Simulation summary

r2SCAN gives ScRh6Sn4 in P-6m2, #187 a plasma frequency of 3.04 eV, a rms Fermi velocity of 4.06 ×10⁵ m/s, a resistivity times mean free path of 23.1 ×10⁻¹⁶ Ω m², a lowest plasma frequency of 2.90 eV, a highest plasma frequency of 3.30 eV and a resistivity times mean free path along best axis of 21.1 ×10⁻¹⁶ Ω m².

r²SCAN+rVV10 gives Tl3Sc2PaS6 in C2/m, #12 a sizes of spin moments (with spin-orbit coupling, Pa) of 0.69 μB and a net spin moment (with spin-orbit coupling) of 0.92 μB per formula unit.

r2SCAN gives Ti5Ru4Ag in P4/mmm, #123 a mean Bader charge (Ti) of 1.41 e, a mean Bader charge (Ru) of -1.51 e and a mean Bader charge (Ag) of -1.02 e.

r2SCAN predicts that V4CrAl3 in Pmmm, #47 has a nearest neighbours (V–Al) of 2.63 Å, a nearest neighbours (Al–Al) of 2.65 Å, a nearest neighbours (Cr–Al) of 2.65 Å and a nearest neighbours (V–V) of 2.65 Å.

r²SCAN+rVV10 shifted to the HSE06 gap predicts that TlPbSbBr6 in P-31c, #163 has a refractive index at 589 nm (across c) of 2.40 and a refractive index at 589 nm (along c) of 2.39.

r2SCAN gives Ti2RhAl in F-43m, #216 a site moments (Rh) of -0.12 μB.

r2SCAN gives NbFeP in Pnma, #62 a states at the Fermi level of 0.26 per eV per atom.

r2SCAN gives SrAu2Si2 in I4/mmm, #139 a plasma frequency of 5.68 eV, a rms Fermi velocity of 9.05 ×10⁵ m/s, a resistivity times mean free path of 14.3 ×10⁻¹⁶ Ω m², a lowest plasma frequency of 5.45 eV, a highest plasma frequency of 6.11 eV and a resistivity times mean free path along best axis of 12.5 ×10⁻¹⁶ Ω m².